Simulation summary

compound  symmetry  case  theory  remark  net spin moment [μ_B/atom]
NiCoPt4  P4/nmm, no. 129  +1.5% shear strain between [110] and [001]  PBEsol  -  0.7
Pd2Co  Cmcm, no. 63  spins parallel  LDA  -  0.9
Pt2VS4Te2  C2/m, no. 12  -  MVS  -  0.1
CsRbMnCl4Br2  I-4m2  -  PBEsol+U  -  0.3
ReMnPb2O6  Fm-3m, no. 225  -  PBEsol  doubtful  0.2
Ni5Co3Si4  P3m1, no. 156  on the lattice of Co3Ni5Ge4  r2SCAN  doubtful  0.3
CrRbTe2  C2/c, no. 15  -  PBEsol  doubtful: it relaxed to a cell whose proportions differ from the given one's by over 8%  0.0
NiCaO2  P4/mmm, no. 123  at 12 GPa  LDA  -  0.1